First-principles data

With r²SCAN, we obtain for Ir2Zn3Sn5 in P3 a D_calc of 8.92 g/cm^3, an energy relative to competing phases of 30 meV/atom, a cohesion energy of 3.68 eV atom⁻¹ and a total density of states (TDOS) at EF of 0.27 per eV per atom. Calculations on Zr3CO4 in Cmcm, No. 63 with r2SCAN+rVV10 yield a D_calc of 5.05 g/cm^3, an energy relative to competing phases of 152 meV/atom and a cohesion energy of 7.59 eV atom⁻¹. Calculations on TaTiO3 in P-1, No. 2 with r2SCAN+U yield a D_calc of 7.89 g/cm^3 and an energy relative to competing phases of 82 meV/atom. With PBEsol, we obtain for AlCoMg in Imma, No. 74 a D_calc of 4.22 g/cm^3 and a total density of states (TDOS) at EF of 0.76 per eV per atom. With r²SCAN, we obtain for CoCa2O4 in Fddd, No. 70 a D_calc of 3.45 g/cm^3, an energy relative to competing phases of 58 meV/atom and a cohesion energy of 5.21 eV atom⁻¹. Calculations on Ti2CuN3 in R-3m, No. 166 (spin-restricted) with r²SCAN yield a D_calc of 5.16 g/cm^3 and a cohesion energy of 5.86 eV atom⁻¹. Calculations on La3Cr2N6 in I4/mmm with r²SCAN yield a D_calc of 6.77 g/cm^3, an energy relative to competing phases of 111 meV/atom, a cohesion energy of 5.51 eV atom⁻¹ and a total density of states (TDOS) at EF of 0.37 per eV per atom. Calculations on Mn2PtN in P63/mmc with r²SCAN yield a D_calc of 10.98 g/cm^3, a cohesion energy of 4.83 eV atom⁻¹ and a total density of states (TDOS) at EF of 0.419 per eV per atom. Calculations on ZnTi2GeS6 in I41/amd with r2SCAN+rVV10 yield a D_calc of 3.62 g/cm^3, an energy relative to competing phases of 43 meV/atom, a cohesion energy of 4.53 eV atom⁻¹ and a total density of states (TDOS) at EF of 0.05 per eV per atom. With PBEsol, we obtain for AuFeV in P4/nmm, No. 129 a D_calc of 12.41 g/cm^3, an energy relative to competing phases of 91 meV/atom and a total density of states (TDOS) at EF of 0.87 per eV per atom. With r2SCAN+rVV10, we obtain for Hg5GaP2O in Pca21 a D_calc of 9.87 g/cm^3, an energy relative to competing phases of 113 meV/atom, a cohesion energy of 2.22 eV atom⁻¹ and a total density of states (TDOS) at EF of 0.14 per eV per atom. Calculations on MnTa5N3 in Cm with r²SCAN yield a D_calc of 14.14 g/cm^3, a cohesion energy of 7.27 eV atom⁻¹ and a total density of states (TDOS) at EF of 0.34 per eV per atom.